Calculated properties

Calculations on an indium-on-magnesium substitution (next to 4 Mg and 12 Zn) in Mg3TiZn8 in P3m1 (1/9 substitution) with rev-vdW-DF2 yield a near-Fermi-level density of states (DOS, window half-width ≈ 0.4 eV) of 0.518 states/eV per atom.
Calculations on a neutral missing cobalt atom in Fe5Co in P4/mmm (24 atoms per supercell) with DFT (PBEsol) yield an average outward displacement of the defect's nearest neighbors of -0.067 Å and a maximum change in position of a host atom of 0.068 Å.